DFT results

## dehydrated amorphous SiO2 with strained, exposed Si sites and 1.4 free OH/nm², C atom (in C4H8O; bonded to H, O and C, and to O of the surface) of reacted butanal (inserted into a surface Si-O bond), adsorbate coverage of 0.69 per nm²
r2SCAN+rVV10 results
remark: one small patch, and a learned potential made the glass; the surface is metastable, as it has a lower form; other products may be lower
bonded C–H distance: 1.10 angstrom
bonded C–O distance: 1.43 angstrom
bond distance R(C–C): 1.51 angstrom
C(adsorbate)-O(surface) bond distance: 1.41 angstrom
height h above the top non-H atom of the adsorbate-free slab: -0.5 angstrom

## Ru(0001), with a full layer of H in fcc hollows, C atom (in C7H20NSi, which has no bond to the surface; bonded to 3 H and C; one of 2 alike) of reacted SiMe3(NEt2) (turned into C7H20NSi (with H from the slab, with no bond to the surface)), coverage 0.99 per nm²
r2SCAN+rVV10 results
remark: other products may be lower
bonded C–H distance: 1.09 angstrom
bond distance R(C–C): 1.51 angstrom
height h above the top non-H atom of the adsorbate-free slab: 3.9 angstrom

## amorphous HfO2 with 6.7 OH per nm², C atom (bonded to H and 2 C) of intact adsorbed acetylacetone (enol), coverage 0.84 per nm²
r2SCAN+rVV10 results
remark: one small patch, and a learned potential made the glass
bonded C–H distance: 1.08 angstrom
shortest C–C bond length: 1.37 angstrom
longest C–C bond length: 1.42 angstrom
height h above the top non-H atom of the adsorbate-free slab: -0.1 angstrom